substitutional Ge at the Ga dangling-bond site (three N neighbours) near the interface between SiO2 and the polar faces of Al0.25Ga0.75N, in Al0.25Ga0.75N, 0.5 Å from the metal-polar Al0.25Ga0.75N(0001)/SiO2 interface (no. 1) by hybrid DFT (HSE06) (remark: one site in one model) -> net spin moment, q = -1 1 μ_B, nearest-neighbour distance of the Ge atom (Ge–N), q = -1 2.043 angstrom, IAO partial charge on Ge (charge state -1) 0.68 e, largest Hirshfeld-projected spin on any one atom, an Ga atom, charge state -1 0.53 μ_B
N replacing O near the interface of an amorphous Al2O3 layer on amorphous InGaZn4O7, mixed Al/Zn coordination (2 Al, 2 Zn), 0.0 Å inside a-Al2O3 from interface 1 by hybrid DFT (HSE06) (remark: one site in one model) -> net spin moment, q = +3 0.00 μ_B, nearest-neighbour distance of the N atom (N–O), q = +3 1.219 angstrom, IAO partial charge on N (charge state +3) -0.19 e
Al vacancy near the interface of pseudomorphic Al0.5Ga0.5N on GaN(0001), GaN (000-1) N-face against Al0.5Ga0.5N, interface 2, 1.0 Å into Al0.5Ga0.5N, site bonded to 4 N by hybrid DFT (HSE06) (remark: one site in one model; a broken-symmetry spin state) -> net spin moment, q = +1 0.00 μ_B, shortest N-N distance across the vacancy in charge state +1 3.56 angstrom, largest Hirshfeld-projected spin on any one atom, an N atom, charge state +1 0.76 μ_B
O vacancy with 2 N in place of 2 O beside it near the interface of amorphous Al2O3 on monolayer MoS2, a-Al2O3 side of interface 1, d = 1.5 Å by HSE06+D3(BJ) (remark: one site in one model) -> net spin moment, q = +2 0.00 μ_B
nickel adatom on a single layer of GaTe in vacuum, with no substrate by hybrid DFT (HSE06) (remark: the same atoms are lower as another defect; such sites, shapes and spins missed their lab check) -> spin magnetic moment per supercell, charge state +1 1 μ_B, shortest Ni–Ga bond length, charge state +1 2.42 angstrom, Ni height above the top atomic layer in charge state +1 0.96 angstrom, net Bader charge of Ni in the +1 charge state 0.30 e, spin magnetic moment per supercell, charge state 0 0.0 μ_B, shortest Ni–Ga bond length, charge state 0 2.14 angstrom
interstitial O near the interface of amorphous SiO2 on amorphous InGaZnO4 (model 2), 4.0 Å into the amorphous InGaZnO4 from interface 2, bonded to 2 In + 1 Zn at charge +1, bonded to 2 In + 1 Zn at charge -2 by hybrid DFT (HSE06) (remark: one site in one model; the defect moves or rebonds away from this site) -> net spin moment, q = 0 0.00 μ_B, nearest-neighbour distance of the O atom (O–Zn), q = 0 1.969 angstrom, IAO partial charge on O (charge state 0) -0.97 e
H interstitial near the amorphous ZrO2/amorphous Al2O3 interface, 1.9 Å inside a-ZrO2 from interface 2, coordinated by 1 O (q = +1) or 2 Zr (q = -1) by hybrid DFT (HSE06) (remark: one site in one model) -> net spin moment, q = -1 0.00 μ_B, nearest-neighbour distance of the H atom (H–Zr), q = -1 1.980 angstrom, IAO partial charge on H (charge state -1) -0.28 e
missing Si atom close to the SiO2/Si(111) heterointerface, 4.7 Å on the Si side of interface 2, site bonded to 4 Si atoms by hybrid DFT (HSE06) (remark: one site in one model) -> net spin moment, q = -1 1 μ_B, shortest Si-Si distance across the vacancy in charge state -1 2.61 angstrom, largest Hirshfeld-projected spin on any one atom, an Si atom, charge state -1 0.24 μ_B
V_Ga near the interface of SiO2 on polar GaN surfaces, 1.2 Å into GaN from interface 2, N-face GaN (000-1) / SiO2, 4-fold N coordination by hybrid DFT (HSE06) (remark: one site in one model) -> net spin moment, q = +2 1 μ_B, shortest N-N distance across the vacancy in charge state +2 1.16 angstrom, largest Hirshfeld-projected spin on any one atom, an N atom, charge state +2 0.55 μ_B
interstitial Si near the interface of Si4O5N2 on Si(001), 0.3 Å from interface 1 on the a-Si4O5N2 side, q = +2: 1 N + 3 Si neighbours, q = -2: 1 O + 2 Si neighbours by hybrid DFT (HSE06) (remark: one site in one model; the defect moves or rebonds away from this site) -> net spin moment, q = -2 0.00 μ_B, nearest-neighbour distance of the Si atom (Si–O), q = -2 1.693 angstrom, IAO partial charge on Si (charge state -2) 0.15 e
complex of substitutional Ga_B and a neighboring H adatom in an isolated h-BN monolayer by hybrid DFT (HSE06) (remark: such sites, shapes and spins missed their lab check) -> spin magnetic moment per supercell, charge state +1 0.0 μ_B, shortest Ga–N bond length, charge state +1 1.75 angstrom, net Bader charge of Ga in the +1 charge state 1.69 e, shortest H–N bond length, charge state +1 1.02 angstrom, net Bader charge of H in the +1 charge state 0.43 e, spin magnetic moment per supercell, charge state 0 1 μ_B
an O vacancy near the interface of amorphous SiO2 on β-Ga2O3(-201), 1.2 Å into the β-Ga2O3 from interface 2, at a site bonded to 3 Ga + 1 Si by hybrid DFT (HSE06) (remark: one site in one model) -> net spin moment, q = 0 0.00 μ_B, shortest interatomic distance across the vacant site, Si-Ga, for charge state q = 0 2.82 angstrom
La on Al's site near the interface of amorphous Al2O3 on amorphous InGa3Zn2O8, 0.4 Å into the amorphous InGa3Zn2O8 from interface 1, at a site bonded to 5 O by hybrid DFT (HSE06) (remark: one site in one model) -> net spin moment, q = +2 0.00 μ_B, nearest-neighbour distance of the La atom (La–O), q = +2 2.230 angstrom, IAO partial charge on La (charge state +2) 1.18 e
Si replacing Hf near the interface of an amorphous HfO2 layer on amorphous InGaZn4O7, 5-coordinated site (all O) in amorphous HfO2, 1.2 Å away from interface 1 by hybrid DFT (HSE06) (remark: one site in one model) -> net spin moment, q = 0 0.00 μ_B, nearest-neighbour distance of the Si atom (Si–O), q = 0 1.629 angstrom, IAO partial charge on Si (charge state 0) 1.69 e
interstitial oxygen close to the interface of a-HfO2 on 1L MoS2, 5.5 Å deep in the a-HfO2 layer measured from interface 1, with bonds to 1 Hf and 1 O when charged +1, and to 3 Hf when charged -2 by HSE06+D3(BJ) (remark: one site in one model) -> net spin moment, q = 0 0.00 μ_B, nearest-neighbour distance of the O atom (O–O), q = 0 1.437 angstrom, IAO partial charge on O (charge state 0) -0.42 e
H at an interstitial site near the interface between (001)-oriented bixbyite In2O3 and an amorphous Al2O3 overlayer, 2.1 Å into bixbyite In2O3 from interface 1, bonded to 1 O in charge state +1 and to 1 In in charge state -1 by hybrid DFT (HSE06) (remark: one site in one model; its depth differs with its charge) -> net spin moment, q = +1 0.00 μ_B, nearest-neighbour distance of the H atom (H–O), q = +1 0.976 angstrom, IAO partial charge on H (charge state +1) 0.36 e
O interstitial near the amorphous Hf0.5Zr0.5O2/amorphous SiO2 interface, depth of 5.8 Å in amorphous Hf0.5Zr0.5O2 from interface 2, 2 O neighbor(s) in charge state +2, 1 Hf and 2 Zr neighbor(s) in charge state -2 by hybrid DFT (HSE06) (remark: one site in one model) -> net spin moment, q = 0 0.00 μ_B, nearest-neighbour distance of the O atom (O–O), q = 0 1.421 angstrom, IAO partial charge on O (charge state 0) -0.42 e
an As vacancy with added H near the interface of Al2O3 on In-terminated InAs(001), 2.0 Å into the InAs from interface 1, the upper cation-terminated (001) face of InAs against Al2O3 by hybrid DFT (HSE06) (remark: one site in one model; its depth differs with its charge) -> net spin moment, q = +2 0.00 μ_B, nearest-neighbour distance of the H atom (H–In), q = +2 2.027 angstrom, IAO partial charge on H (charge state +2) -0.18 e
C_Si near the interface of SiO2 with the polar (0001) and (000-1) faces of 4H-SiC, a-SiO2/4H-SiC(000-1) C-face, interface 2, 2.3 Å into the a-SiO2, site bonded to 4 O by hybrid DFT (HSE06) (remark: one site in one model; involves a charge that breaks a bond of the interface's own) -> net spin moment, q = -2 0.00 μ_B, nearest-neighbour distance of the C atom (C–O), q = -2 1.375 angstrom, IAO partial charge on C (charge state -2) 0.81 e
As on Si's site with added H near the interface of SiO2 on Si0.75Ge0.25(001) strained to Si, distance from interface 1 into the Si0.75Ge0.25: 3.5 Å by hybrid DFT (HSE06) (remark: one site in one model; the passivant doesn't stay bonded at the defect; its depth differs with its charge) -> net spin moment, q = 0 0.00 μ_B
an In dangling bond (backed by two P and one O) with added F near the interface of HfO2 on In-terminated InP(001), 1.0 Å into the InP from interface 2, the lower cation-terminated (001) face of InP against HfO2 by hybrid DFT (HSE06) (remark: one site in one model; the passivant doesn't stay bonded at the defect; the defect moves or rebonds away from this site; its depth differs with its charge) -> net spin moment, q = +2 0.00 μ_B, nearest-neighbour distance of the F atom (F–Hf), q = +2 2.122 angstrom, IAO partial charge on F (charge state +2) -0.54 e
H interstitial near the amorphous La2O3/amorphous SiO2 interface, 3.0 Å deep in the a-La2O3 layer measured from interface 2, with bonds to 1 La and 1 O when charged +1, and to 3 La when charged -1 by hybrid DFT (HSE06) (remark: one site in one model; the H stays a proton, with its electrons on the stack's own atoms) -> net spin moment, q = 0 1 μ_B, nearest-neighbour distance of the H atom (H–O), q = 0 0.991 angstrom, IAO partial charge on H (charge state 0) 0.30 e, largest Hirshfeld-projected spin on any one atom, an La atom, charge state 0 0.26 μ_B
near-interface H_i at the GaN(0001)/HfO2 interface, N-face (000-1) GaN against HfO2, interface 2, 0.1 Å into the GaN, neighbours 1 N (charge +1) or 2 Hf (charge -1) by hybrid DFT (HSE06) (remark: one site in one model; the H stays a proton, with its electrons on the stack's own atoms) -> net spin moment, q = 0 1 μ_B, nearest-neighbour distance of the H atom (H–N), q = 0 1.025 angstrom, IAO partial charge on H (charge state 0) 0.27 e, largest Hirshfeld-projected spin on any one atom, an Hf atom, charge state 0 0.33 μ_B
one Cl atom on unsupported pristine monolayer WSe2 in the 1H phase, position: landing site by rev-vdW-DF2 on r2SCAN+rVV10 geometries -> magnetic moment from the integrated net spin density 1 μ_B
one P atom on unsupported pristine monolayer WS2 in the 1H phase, at the top of the permeation barrier by HSE06-D3(BJ) on r2SCAN+rVV10 geometries (remark: the spin state depends on the k-mesh) -> magnetic moment from the integrated net spin density 1 μ_B, calculated HOMO–LUMO gap at the Γ point in a periodic sheet of 81 atoms 0.33 eV
As_Al near the Al2O3/cation-terminated In0.5Ga0.5As(001) interface, 1.5 Å into the amorphous Al2O3 from interface 1, the upper cation-terminated (001) face of In0.5Ga0.5As against Al2O3, at a site bonded to 4 O by hybrid DFT (HSE06) (remark: one site in one model) -> net spin moment, q = -1 1 μ_B, nearest-neighbour distance of the As atom (As–O), q = -1 1.732 angstrom, IAO partial charge on As (charge state -1) 1.31 e, largest Hirshfeld-projected spin on any one atom, an In atom, charge state -1 0.30 μ_B
C on O's site with added H near the interface of amorphous HfO2 on amorphous In2O3, 2.3 Å into the amorphous In2O3 from interface 1 by hybrid DFT (HSE06) (remark: one site in one model; the passivant doesn't stay bonded at the defect; its depth differs with its charge) -> net spin moment, q = +7 0.00 μ_B
a Ge vacancy near the interface of GeO2 on Ge(001), 8.4 Å into the Ge from interface 2, at a site bonded to 4 Ge by hybrid DFT (HSE06) (remark: one site in one model) -> net spin moment, q = -4 0.00 μ_B, shortest Ge-Ge distance across the vacancy in charge state -4 2.96 angstrom
missing Si atom close to the Si3N4/Si(001) heterointerface, 2.5 Å on the Si side of interface 1, site bonded to 4 Si atoms by hybrid DFT (HSE06) (remark: one site in one model; its rebonding leaves an atom further out short of a bond) -> net spin moment, q = -2 0.00 μ_B, shortest Si-Si distance across the vacancy in charge state -2 2.46 angstrom
V_Si near the interface of SiO2 on strain-relaxed Si0.5Ge0.5(001), 0.8 Å into the Si0.5Ge0.5 from interface 2, at a site bonded to 1 Ge + 2 O + 1 Si by hybrid DFT (HSE06) (remark: one site in one model; the defect moves or rebonds away from this site) -> net spin moment, q = -1 1 μ_B, shortest interatomic distance across the vacant site, O-Si, for charge state q = -1 1.63 angstrom, largest Hirshfeld-projected spin on any one atom, an Si atom, charge state -1 0.28 μ_B
O interstitial near the amorphous HfO2/amorphous In3GaZn2O8 interface, located 1.4 Å from interface 2 within a-HfO2, at q = 0 bonded to 2 Hf + 1 O, at q = -2 bonded to 2 Hf + 1 Zn by hybrid DFT (HSE06) (remark: one site in one model; the defect moves or rebonds away from this site) -> net spin moment, q = -1 1 μ_B, nearest-neighbour distance of the O atom (O–Zn), q = -1 2.116 angstrom, IAO partial charge on O (charge state -1) -0.67 e, largest Hirshfeld-projected spin on any one atom, an O atom, charge state -1 0.56 μ_B
interstitial B inside the layer in free-standing monolayer 1T-PtSe2 by hybrid DFT (HSE06) (remark: such sites, shapes and spins missed their lab check) -> spin magnetic moment per supercell, charge state +1 0.0 μ_B, shortest B–Se bond length, charge state +1 2.06 angstrom, net Bader charge of B in the +1 charge state 0.84 e, spin magnetic moment per supercell, charge state 0 1 μ_B, shortest B–Pt bond length, charge state 0 2.05 angstrom, net Bader charge of B in the 0 charge state 0.88 e